Simulation summary

Task: estimate the DFT-r2SCAN result for CuGaAl in F-43m, cubic.
Answer: magnetic moment per atom 0.00 Bohr magnetons per atom

Q: What does r2SCAN+U give for LaTiAsO₆ in P6₃22, hexagonal?
A: The magnetic moment per atom is 0.00 Bohr magnetons per atom.

Q: What does r2SCAN+U give for β-vanadyl phosphate?
A: The magnetic moment per atom is 0.00 Bohr magnetons per atom.

Q: What does DFT-r2SCAN give for KHg2F5 in P21/c?
A: The magnetic moment per atom is 0.00 Bohr magnetons per atom.

Task: estimate the DFT-r2SCAN result for ordered MoGe₀.₅Si₀.₅ in P-6m2, hexagonal.
Answer: magnetic moment per atom 0.00 Bohr magnetons per atom

Q: What does r2SCAN+rVV10 give for B2 CuBe?
A: The magnetic moment per atom is 0.00 Bohr magnetons per atom.

Task: estimate the DFT-r2SCAN result for ZnPt3O6 in Cmmm.
Answer: magnetic moment per atom 0.00 Bohr magnetons per atom

Task: estimate the DFT-r2SCAN result for K3Ca2Mo2O8(AsO4) in C2/c.
Answer: magnetic moment per atom 0.00 Bohr magnetons per atom

Task: estimate the r2SCAN+U result for MgFeScO₄ in P4₁22, tetragonal.
Answer: magnetic moment per atom 0.00 Bohr magnetons per atom

Task: estimate the r2SCAN+rVV10 result for Ca4YAsS4 in Immm.
Answer: magnetic moment per atom 0.00 Bohr magnetons per atom

Task: estimate the DFT-r2SCAN result for Y₃NiRh₂ in Cmcm, orthorhombic.
Answer: magnetic moment per atom 0.00 Bohr magnetons per atom

Q: What does rev-vdW-DF2 give for Sb₆Te₁₃ in R-3m, rhombohedral?
A: The magnetic moment per atom is 0.00 Bohr magnetons per atom.